Simulation summary

formula  system  functional  remark  result
a-HfO<sub>2</sub> with a surface OH coverage of 6.7 per nm²  reaction HfCl4 → HfCl3* + Cl* at a full inhibitor layer of 1,2,4-triazole (bound by triazole + OH* → C2H2N3* + H2O; 4.2 per nm²), less one molecule per cell,, 1.19 nm² cell, gas at 10 Pa  transition-state theory on rev-vdW-DF2//r2SCAN+rVV10  not checked against measurements; an unconfirmed saddle; one patch of a glass that a learned potential made; with estimated vibrations  activation energy of the reaction from the adsorbed state, from the local Arrhenius slope at 250 °C 1.15 eV; log10 of the surface reaction rate constant relative to the adsorbed state, k in s⁻¹, T = 250 °C 1.7; lg(k<sub>rev</sub>/s⁻¹), T = 250 °C 2.8; log10(r<sub>fwd</sub> / s⁻¹) per site at 250 °C, reverse reaction neglected 0.0
clean Cu(111)  reaction Ru(EtCp)2 → C14H17Ru* + H* (by C-H scission; Ru(EtCp)2 = bis(ethylcyclopentadienyl)ruthenium) at a full inhibitor layer of 1,2,4-triazole (bound by triazole → C2H2N3* + ½ H2; 5.4 per nm²), 1.48 nm² cell, gas at 10 Pa  transition-state theory on rev-vdW-DF2//r2SCAN+rVV10  not checked against measurements; a lower path may exist; the inhibitors move aside, over an unknown barrier; with estimated vibrations  activation energy of the reaction from the adsorbed state, from the local Arrhenius slope at 250 °C 2.01 eV; log10 of the surface reaction rate constant relative to the adsorbed state, k in s⁻¹, T = 250 °C -5.5; lg(k<sub>rev</sub>/s⁻¹), T = 250 °C 6.2; log10 of the reaction probability at 250 °C -17.4
methylated amorphous SiO2 (a model of SiOCH), with 2.8 Si-CH3 and 1.4 OH per nm²  reaction O-H* + Si(NCO)4 → O-Si(NCO)3* + HNCO at a full inhibitor layer of (dimethylamino)trimethylsilane (bound by SiMe3(NMe2) + H* → SiC3H9* + C2H7N; 0.7 per nm²), 1.45 nm² cell, gas at 10 Pa  transition-state theory on rev-vdW-DF2//r2SCAN+rVV10  not checked against measurements; one patch of a glass that a learned potential made; the slab may have a lower form; with estimated vibrations  activation energy of the reaction from the adsorbed state, from the local Arrhenius slope at 250 °C 1.66 eV; log10 of the surface reaction rate constant relative to the adsorbed state, k in s⁻¹, T = 250 °C -4.9; lg(k<sub>rev</sub>/s⁻¹), T = 250 °C -3.2; −k<sub>B</sub> d ln k<sub>des</sub>/d(1/T) of the gaseous product at 250 °C 0.25 eV; log10 of the desorption rate constant of the gaseous product in s⁻¹ at 250 °C 12.9; log10 of the reaction probability at 250 °C -17.5
TiN (100), bare  reaction [C4H7O]* + Mo(CO)6 → [C4H7O]Mo(CO)5* + CO at a full inhibitor layer of butanal (bound by butanal → C4H7O* + ½ H2; 5.6 per nm²), 1.78 nm² cell, gas at 10 Pa  transition-state theory on optB88-vdW//r2SCAN+rVV10  not checked against measurements; an unconfirmed saddle; with estimated vibrations  activation energy of the reaction from the adsorbed state, from the local Arrhenius slope at 250 °C 2.65 eV; log10 of the surface reaction rate constant relative to the adsorbed state, k in s⁻¹, T = 250 °C -14.9; lg(k<sub>rev</sub>/s⁻¹), T = 250 °C 9.5; log10 of the reaction probability at 250 °C -25.3
bare W(110)  reaction Mo(cht)(CO)3 → C10H7MoO3* + H* (by C-H scission; Mo(cht)(CO)3 = tricarbonyl(cycloheptatriene)molybdenum) at a full inhibitor layer of 3-hexyne (bound by hexyne → C6H9* + ½ H2; 3.4 per nm²), 1.48 nm² cell, gas at 10 Pa  transition-state theory on optB88-vdW//r2SCAN+rVV10  not checked against measurements; from a constrained structure, not a true saddle; the top may be a constrained point on the way into the layer; with estimated vibrations  activation energy of the reaction from the adsorbed state, from the local Arrhenius slope at 250 °C 2.90 eV; log10 of the surface reaction rate constant relative to the adsorbed state, k in s⁻¹, T = 250 °C -18.6; lg(k<sub>rev</sub>/s⁻¹), T = 250 °C 8.6; log10 of the reaction probability at 250 °C -30.5
bare Ru(0001)  reaction TiBr4 → TiBr4* (between the inhibitors) at a full inhibitor layer of (dimethylamino)trimethylsilane (bound by SiMe3(NMe2) → SiC5H14N* + ½ H2; 1.9 per nm²), 1.57 nm² cell, gas at 10 Pa  transition-state theory on rev-vdW-DF2//r2SCAN+rVV10  not checked against measurements; from a constrained structure, not a true saddle; the adsorbed precursor is ionized, so this holds only at about one per cell; the inhibitors move aside, over an unknown barrier; the top may be a constrained point on the way into the layer; with estimated vibrations  activation energy of the reaction from the adsorbed state, from the local Arrhenius slope at 400 °C 0.09 eV; log10 of the surface reaction rate constant relative to the adsorbed state, k in s⁻¹, T = 400 °C 12.2; log10(r<sub>fwd</sub> / s⁻¹) per site at 400 °C, reverse reaction neglected 3.1
β-Si<sub>3</sub>N<sub>4</sub>(0001) covered with Cl (6.0 nm⁻²) and NH (6.0 nm⁻²)  reaction MoF6 → MoF5(Cl)* + F* (in which the surface's Si-Cl bond parts, with what it took from the surface in brackets), 1.50 nm² cell, gas at 10 Pa  transition-state theory on optB88-vdW//r2SCAN+rVV10  r2SCAN+rVV10 missed its lab check on sticking probabilities  activation energy of the reaction from the adsorbed state, from the local Arrhenius slope at 250 °C 1.72 eV; log10 of the surface reaction rate constant relative to the adsorbed state, k in s⁻¹, T = 250 °C -5.7; log10 of the reaction probability at 250 °C -19.0